Simulation summary

| formula | space group | functional | remark | result |
|---|---|---|---|---|
| Ge | P43212 | DFT (r2SCAN) | doubtful | ΔE relative to P63/mmc 160.7 meV atom⁻¹ |
| Mn$_{3}$NRh | No. 221 | DFT (r2SCAN) | doubtful | V/N 10 Å³ per atom |
| BRe | No. 63 | DFT (r2SCAN) | - | ρ$_{calc}$ 16.18 g/cm3; average nearest-neighbour interatomic distance 2.031 Å; unit-cell parameter a 2.986 Å; b-axis length 9.113 Å; lattice constant c 2.972 Å; average of the 7 shortest interatomic distances from the Re site 2.338 Å |
| LiNbO$_{8}$V$_{2}$ | No. 59 | PBE+U | - | maximum local spin moment 0.000 μB |